compound, symmetry, system, theory, remark, result
the reaction Ir(CH2CCH2)(CO)3* → Ir(CO)3* + CH2CCH2* on Ir(111), -, -, rev-vdW-DF2, "this method missed its lab check; a lower path, on which other bonds change too, may exist", Ea from the adsorbed reactant 0.92 eV
CoSi2, Fm-3m, Mn_{Co}, PBEsol on r2SCAN geometries, not checked against measurements, heat of solution of manganese (references: bulk Mn and bulk Co) 1.51 eV
substitutional F on the O site in amorphous In-Zn-O (In:Zn = 1:2), -, at the oxygen site bound to zinc at 1.95 and 2.03 Å and to indium at 2.12 and 2.51 Å prior to defect formation, DD-PBE0, a learned potential made the glass; not checked against measurements; one site in one model, reaction energy ΔE for V_O (charge 0) + ½F2 → filled site (charge +1) with EF at the conduction band minimum (negative if favourable) -4.25 eV; reaction energy ΔE for V_O (charge +2) + ½F2 → filled site (charge +1) with EF at the conduction band minimum (negative if favourable) -4.53 eV
[WO(OH)(H2O)4]2+ cation in aqueous media, -, "geometry: octahedral, multiplicity: 2", ωB97M-V/SMD//B3LYP-D4 with 12 explicit outer waters, -, mean net charge of the outer water shell from IAO population analysis 0.78 e